Simulation summary

formula  symmetry  system  theory  remark  result
4-atom rhenium cluster on an unsupported MoS$_{2}$ monolayer with one out of 16 upper-layer S atoms missing  -  lowest flat-lying form  r2SCAN+rVV10  the flat form isn't level  minimum intra-cluster Re-Re bond length 2.27 Å; minimum distance to surface S atoms 2.28 Å; Bader net charge on the supported cluster (positive = electron-deficient) 1.09 e; cluster net spin magnetic moment from Hirshfeld analysis 0.2 μB; metal–support adhesion energy of the whole cluster, with the free cluster held in its adsorbed shape (positive if bound) 7.69 eV
gaseous Ge(NH2)  -  name: amidogermanium  binary-encounter-Bethe (BEB) theory on Hartree-Fock orbitals with an ωB97M-V threshold  this method missed its lab check  peak electron-impact TICS 6.79 Å²
the aqueous cleavage of the Si-O bond of Si(OSiH3)3-OSiH3 (a cluster model of SiO2) by H2F3⁻  -  3 further explicit waters, etchant at 1 mol/L, associative path  PBE0-D3(BJ)/SMD//B3LYP-D4  this method missed its lab check; the change with temperature is unreliable  lg(k/s⁻¹) per bond from Eyring theory at 80 °C and c(etchant) = 1 mol/L 1.9
adsorbed I atom on the Si-terminated Mo$_{3}$Si(110) surface precovered with 3.0 CO/nm²  -  1.35 nm² cell  rev-vdW-DF2  -  Bader net charge Q$_{ads}$ -0.34 e; adsorption-induced work function shift Δφ 0.02 eV; top harmonic vibrational frequency of the adsorbed species 109 cm^-1
surface reaction SiH$_{2}$I$_{2}$* → SiHI$_{2}$* + H* over IrSi(011), Si-terminated, axes b < a < c, with a preadsorbed Ir density of 19.1 per nm²  -  1.57 nm² cell  rev-vdW-DF2  this method missed its lab check on clean surfaces' barriers; the saddle has no imaginary mode on a rigid slab; the surface itself rearranges  transition-state energy relative to the gas-phase reactant -1.37 eV
the gas-phase silylation NiCl2 + Si2Cl6 → Ni(SiCl3)Cl + SiCl4  -  -  PW6B95-D3(BJ)//ωB97X-D3(BJ)  not checked against measurements; spin-contaminated  ΔH‡(298 K) relative to separated reactants on the singlet surface 70.8 kJ mol⁻¹
β-silicon nitride  -  Ge$_{\mathrm{Si}}$–H$_{\mathrm{i}}$ complex, net spin 0 μB at charge +1 and 1 μB at charge 0  DFT (r2SCAN)  it has rearranged away from the named sites; one charge is never the lowest (negative U); one vibration describes it poorly; from an extrapolated curve; such barriers missed their lab check, and real ones can be far lower  electron capture barrier E$_{b}$ (classical, CCD, initial charge state q = +1) 0.62 eV; Marcus activation energy for electron capture by the defect in charge state +1 0.08 eV; ΔE$_{b}$ for h⁺ capture (Marcus), initial charge state 0 0.00 eV
oxygen vacancy with an added fluorine atom near the interface of SiO$_{2}$ deposited on the polar faces of Al$_{0.25}$Ga$_{0.75}$N  -  1.0 Å into the amorphous SiO2 from interface 1, the metal face, (0001), of Al0.25Ga0.75N against SiO2  HISS  one site in one model; a metastable level in HSE06; the same calculation in HSE06 missed its lab check  +1/0 trap level above the Al$_{0.25}$Ga$_{0.75}$N valence band edge 4.25 eV; 0/-1 trap level above the Al$_{0.25}$Ga$_{0.75}$N valence band edge 3.74 eV
Ge vacancy with added 2 H near the interface of pseudomorphic Si0.5Ge0.5 on Si(001)  -  3.5 Å into the Si0.5Ge0.5 from interface 1  hybrid DFT (HSE06)  one site in one model; not checked against measurements  energy released on binding 2 free H atoms at constant charge -1 5.73 eV; energy released on binding 2 free H atoms at constant charge -2 5.39 eV; energy to remove 2 H atoms to the free-atom limit, Fermi level at the Si$_{0.5}$Ge$_{0.5}$ midgap 5.80 eV; dissociation energy into 2 free H atoms, Fermi level at the CBM of Si$_{0.5}$Ge$_{0.5}$ 5.41 eV
O vacancy near the interface of orthorhombic HfO$_{2}$(100) on amorphous SiO$_{2}$  -  3.0 Å into the orthorhombic HfO2 from interface 1, at a site bonded to 4 Hf  hybrid DFT (HSE06)  one site in one model; this method missed its lab check  (+1/0) charge transition level above the VBM of amorphous SiO$_{2}$ 4.73 eV; E$_{c}$ − E(+1/0), amorphous SiO$_{2}$ 2.74 eV; Fermi energy, from the orthorhombic HfO$_{2}$ VBM, at which charge states 0 and -2 are equally stable 5.37 eV; depth of the (0/-2) trap level below the conduction band edge of orthorhombic HfO$_{2}$ 0.66 eV; (0/-2) charge transition level above the VBM of amorphous SiO$_{2}$ 5.95 eV; E$_{c}$ − E(0/-2), amorphous SiO$_{2}$ 1.53 eV
aqueous conversion of [Sn(C3H2O4)(OH)3(H2O)]⁻ (distorted octahedral, singlet, ligand bound by 2 carboxyl O) to [Sn(C3H2O4)(OH)3]⁻ (trigonal bipyramidal, singlet, ligand bound by 2 carboxyl O)  -  balanced by liquid water; ligand, in any protonation state: malonate  PBE0-D3(BJ)/SMD//B3LYP-D4 with no outer waters  not checked against measurements  change in standard Gibbs free energy at 25 °C 9.8 kJ mol⁻¹
Ge(100)-(2×1):H,OH with one of each on every dimer and all OH along the same edge of the row  -  O atom (in C5H2F6O2; bonded to C, and to Ge of the surface; accepting an H bond from O) of reacted hexafluoroacetylacetone (enol) (turned into C5H3F6O3 (with OH from the slab, on Ge)), coverage 0.78 per nm²  PBEsol ΔSCF on r2SCAN+rVV10 geometries  its lab check passed, but had no case like this; other products may be lower  O 1s BE (vs. E$_{vac}$ of the adsorbate-free surface, one-point calibration to experiment) 536.36 eV
alpha-aluminum oxide  -  Zn$_{\mathrm{Al}}$–V$_{\mathrm{Al}}$ complex, charge -2, spin 1, about C1 symmetry, nucleus: Al with 6 O at 1.80 to 2.06 Å, 1.87 Å from the atom with the most spin  PBEsol on HSE06 geometries  -  quadrupole coupling constant C$_{Q}$(²⁷Al) 1.34 MHz; integrated spin magnetization in the atom's Voronoi volume -0.003 electrons
amorphous multicomponent oxide with In, Ga and Zn cations in a mole ratio of 2:1:3  -  Zn atom (bonded to 4 O at 1.91 to 2.24 Å), defect-free, quenched sample 7  LAK on r2SCAN geometries  such values missed their lab check; a learned potential made the glass  ⁶⁷Zn quadrupole coupling constant (C_Q) 33.5 MHz
wurtzite zinc(II) oxide  P6$_{3}$mc  Pt$_{\mathrm{Zn}}$, neutral, 2 unpaired electrons, Pt relaxed off the site, 1e20 defects/cm³, averaged over directions  PBEsol (partly with r2SCAN force constants) + T-matrix and Boltzmann transport  the same calculation in r2SCAN missed its lab check; leaves out scattering by the defect's spin or reorientation; sensitive to a small gap between the defect's levels  300 K lattice thermal conductivity with phonon MFPs boundary-limited to 20 nm 8.24 W m-1 K-1; 300 K lattice thermal conductivity with phonon MFPs boundary-limited to 100 nm 13.4 W m-1 K-1; 300 K lattice thermal conductivity with phonon MFPs boundary-limited to 1000 nm 17.8 W m-1 K-1
In$_{2}$O$_{3}$ (space group Ia-3) with 4.17% of the O atoms replaced by Se (1.9×10²¹ cm⁻³)  -  periodic array of neutral dopants, at the undoped r2SCAN lattice, no spin-orbit coupling  TASK on r2SCAN geometries  not checked against measurements  calculated band center of the second-lowest in-gap dopant band relative to E$_{VBM}$ 0.47 eV; calculated bottom of the second impurity band from the bottom of the gap, referenced to the valence band maximum 0.42 eV; calculated upper band edge of the 2nd-lowest gap impurity band above the VB edge 0.52 eV; electron occupancy of the next-to-lowest impurity band in the gap 100 %; Se site projection of the second-lowest in-gap defect band 26 %; Se neighbor projection of the second-lowest in-gap impurity band 10 %